{"formula": "HfF4(100)", "case": "reaction Hf(NH2)2* + 2 F* → Hf vacancy + HfF2(NH2)2(g) at a top Hf atom (originally bonded to 6 F), 1.52 nm² cell", "xc": "r2SCAN+rVV10", "remark": "not checked against measurements", "E_des of the etch product [eV]": 4.40}
{"formula": "surface-fluorinated monoclinic ZrO₂(1̄11) (F coverage: 18.0 atoms/nm²)", "case": "reaction Zr(Me2amd)3* + F* → Zr vacancy + ZrF(Me2amd)3(g) (Me2amd = N,N'-dimethylacetamidinate) at a top Zr atom (originally bonded to 6 F; already out on the surface, 6.4 Å from its lattice site), in a rebuilt form of the surface, 1.33 nm² cell", "xc": "rev-vdW-DF2//r2SCAN+rVV10", "remark": "not checked against measurements; the surface has many rebuilt forms, and lower ones may exist; the surface is metastable, as it has a lower form", "E_des of the etch product [eV]": 3.26}
{"formula": "GaF3(01-12) at its fivefold site", "case": "reaction Ga(CH3CN)* + 3 F* → Ga vacancy + GaF3(CH3CN)(g) at a top Ga atom (originally bonded to 5 F), 2.01 nm² cell", "xc": "HSE06-D3(BJ)//r2SCAN+rVV10", "remark": "not checked against measurements", "E_des of the etch product [eV]": 4.78}
{"formula": "fluorinated α-Al2O3(0001), with 10.2 F per nm²", "case": "reaction Al(CH3)* + 2 F* → Al vacancy + AlF2(CH3)(g) at a top Al atom (originally bonded to 3 F and 3 O), in a rebuilt form of the surface, 1.37 nm² cell", "xc": "r2SCAN+rVV10", "remark": "not checked against measurements; a state may be metastable; the surface has many rebuilt forms, and lower ones may exist", "E_des of the etch product [eV]": 4.52}
{"formula": "CuCl(110)", "case": "reaction Cu(TMEDA)* + Cl* → Cu vacancy + CuCl(TMEDA)(g) (TMEDA = tetramethylethylenediamine) at a top Cu atom (originally bonded to 3 Cl), 1.60 nm² cell", "xc": "RPBE//r2SCAN+rVV10", "remark": "not checked against measurements; the whole slab distorted, so it may not be the real surface", "E_des of the etch product [eV]": 0.21}
{"formula": "SrF₂(111) facet", "case": "reaction Sr(CO)2* + 2 F* → Sr vacancy + SrF2(CO)2(g) at a top Sr atom (originally bonded to 7 F), 1.29 nm² cell", "xc": "rev-vdW-DF2//r2SCAN+rVV10", "remark": "not checked against measurements; a state may be metastable", "E_des of the etch product [eV]": 4.17}
{"formula": "bare bixbyite Sc₂O₃(111) surface", "case": "reaction Sc(hfac)3* + 3 H* (on O) → Sc vacancy holding 3 H + Sc(hfac)3(g) at a top Sc atom (originally bonded to 5 O), 1.67 nm² cell", "xc": "r2SCAN+rVV10", "remark": "not checked against measurements; a state may be metastable; crowded by its periodic images; the last uptake includes an O atom's return to its site", "E_des of the etch product [eV]": 5.04}
{"formula": "fluorinated rutile SnO2(110), with 9.3 F per nm²", "case": "reaction Sn(dmae)3* + F* → Sn vacancy + SnF(dmae)3(g) (dmae = 2-dimethylaminoethoxide) at a top Sn atom (originally bonded to 5 O and 1 F), 1.29 nm² cell", "xc": "ωB97M-V//r2SCAN+rVV10", "remark": "not checked against measurements; a state may be metastable; crowded by its periodic images; sensitive to the slab's thickness", "E_des of the etch product [eV]": 4.45}
{"formula": "Cl-terminated m-HfO₂(1̄11) (9.2 Cl nm⁻²)", "case": "reaction Hf(CH3COO)4* → Hf vacancy + Hf(CH3COO)4(g) at a top Hf atom (originally bonded to 4 O and 3 Cl), 1.31 nm² cell", "xc": "ωB97M-V//r2SCAN+rVV10", "remark": "not checked against measurements; includes the strain of a crowded layer; may include a rearrangement of the surface", "E_des of the etch product [eV]": 4.06}
{"formula": "MnCl2(10-14)", "case": "reaction Mn(NMe3)2* + 2 Cl* → Mn vacancy + MnCl2(NMe3)2(g) at a top Mn atom (originally bonded to 5 Cl), 1.58 nm² cell", "xc": "rev-vdW-DF2//r2SCAN+rVV10", "remark": "not checked against measurements; a state may be metastable", "E_des of the etch product [eV]": 1.64}
{"formula": "MgF₂(110) facet", "case": "reaction Mg(CH3CN)* + 2 F* → Mg vacancy + MgF2(CH3CN)(g) at a top Mg atom (originally bonded to 5 F), 1.58 nm² cell", "xc": "ωB97M-V//r2SCAN+rVV10", "remark": "not checked against measurements", "E_des of the etch product [eV]": 6.14}
{"formula": "ZrF₄(100) in the β phase", "case": "reaction Zr(acnac)* + 3 F* → Zr vacancy + ZrF3(acnac)(g) (acnac = 4-iminopent-2-en-2-olate) at a top Zr atom (originally bonded to 6 F), 1.54 nm² cell", "xc": "r2SCAN+rVV10", "remark": "not checked against measurements", "E_des of the etch product [eV]": 4.30}
{"formula": "α-AlF3(01-12) at its sixfold site", "case": "reaction Al(THF)* + 3 F* → Al vacancy + AlF3(THF)(g) at a top Al atom (originally bonded to 6 F), 1.92 nm² cell", "xc": "r2SCAN+rVV10", "remark": "not checked against measurements; a state may be metastable", "E_des of the etch product [eV]": 5.81}
{"formula": "HfF₄ in amorphous form", "case": "reaction Hf(NMe2)4* → Hf vacancy + Hf(NMe2)4(g) at a top Hf atom (originally bonded to 6 F), 1.39 nm² cell", "xc": "r2SCAN+rVV10", "remark": "not checked against measurements; a state may be metastable; one site of one small amorphous model", "E_des of the etch product [eV]": 2.55}
{"formula": "SnF₄(001) facet", "case": "reaction Sn(NH3)2* + 4 F* → Sn vacancy + SnF4(NH3)2(g) at a top Sn atom (originally bonded to 6 F), 1.65 nm² cell", "xc": "HSE06-D3(BJ)//r2SCAN+rVV10", "remark": "not checked against measurements", "E_des of the etch product [eV]": 4.09}
{"formula": "fluorinated bixbyite Y2O3(111), with 3.1 F per nm²", "case": "reaction Y(NMe2)3* → Y vacancy + Y(NMe2)3(g) at a top Y atom (originally bonded to 3 O and 3 F), 1.94 nm² cell", "xc": "HSE06-D3(BJ)//r2SCAN+rVV10", "remark": "not checked against measurements; a state may be metastable", "E_des of the etch product [eV]": 6.63}